{"compound": "amorphous Si50B22Mg18Al10 oxynitride with 20% N", "method": "r2SCAN+rVV10", "remark": "a learned potential made the glass", "longitudinal acoustic (LA) sound velocity vLA [km s⁻¹]": 6.58, "transverse elastic wave velocity [km s⁻¹]": 3.77}
{"compound": "melt-quenched amorphous Si0.79B0.21OxNy (N/(N+O) = 0.2)", "method": "r2SCAN+rVV10", "remark": "a learned potential made the glass; the cells have voids", "longitudinal acoustic (LA) sound velocity vLA [km s⁻¹]": 6.40, "transverse elastic wave velocity [km s⁻¹]": 3.72}
{"compound": "melt-quenched amorphous Si0.6B0.21Al0.19O1.8", "method": "r2SCAN+rVV10", "remark": "a learned potential made the glass; the cells have voids", "longitudinal acoustic (LA) sound velocity vLA [km s⁻¹]": 5.66, "transverse elastic wave velocity [km s⁻¹]": 3.36}
{"compound": "melt-quenched amorphous Si0.77B0.23O1.885", "method": "r2SCAN+rVV10", "remark": "a learned potential made the glass", "longitudinal acoustic (LA) sound velocity vLA [km s⁻¹]": 5.18, "transverse elastic wave velocity [km s⁻¹]": 3.10}
{"compound": "amorphous B68Y17P15 oxide", "method": "r2SCAN+rVV10", "remark": "a learned potential made the glass", "longitudinal acoustic (LA) sound velocity vLA [km s⁻¹]": 4.93, "transverse elastic wave velocity [km s⁻¹]": 2.77}
{"compound": "melt-quenched amorphous B0.53Mg0.47OxNy (N/(N+O) = 0.45)", "method": "r2SCAN+rVV10", "remark": "a learned potential made the glass", "longitudinal acoustic (LA) sound velocity vLA [km s⁻¹]": 7.12, "transverse elastic wave velocity [km s⁻¹]": 3.83}
{"compound": "melt-quenched amorphous Si0.53Zn0.18B0.16Al0.13O1.675", "method": "r2SCAN+rVV10", "remark": "a learned potential made the glass", "longitudinal acoustic (LA) sound velocity vLA [km s⁻¹]": 5.19, "transverse elastic wave velocity [km s⁻¹]": 2.99}
{"compound": "amorphous Si57Ba27B16 oxynitride with 55% N", "method": "r2SCAN+rVV10", "remark": "a learned potential made the glass", "longitudinal acoustic (LA) sound velocity vLA [km s⁻¹]": 5.43, "transverse elastic wave velocity [km s⁻¹]": 2.97}